DFT results

| Formula | System | Method | Shortest Sn-Ru distance [Å] | Shortest Sn-Al distance [Å] | Shortest Sn-Sn distance [Å] | Expansion normal to the boundary, relative to the clean one [Å] |
|---|---|---|---|---|---|---|
| Sn substituting for Ru at the Σ5 (310)[001] symmetric tilt grain boundary in CsCl-type RuAl | 3.55 solute atoms per nm² | r2SCAN | 2.59 | 2.68 | 2.98 | 0.27 |